First-principles data

| Formula | System | Functional | Remark | Δ(V_vac,top − V_vac,bottom) [mV] | Switchable 2D sheet polarization (half the size of the change in dipole per area normal to the plane) [pC/m] |
|---|---|---|---|---|---|
| a bilayer of GaSe-type GaInSe2 (Se-In-Ga-Se from the bottom) on SnSe2 sliding from AbC AccA to AbC BaaB stacking | sites lettered from the bottom, anions in capitals, strained to a common lattice | HSE06-D3(BJ) on r2SCAN+rVV10 geometries | not checked against measurements | -40.5 | 0.179 |
| parallel GaSe bilayer along the AbbA BccB → AbbA CaaC sliding path | at -4% biaxial strain, sites lettered from the bottom, anions in capitals | HSE06-D3(BJ) on r2SCAN+rVV10 geometries | not checked against measurements | 28.4 | 0.126 |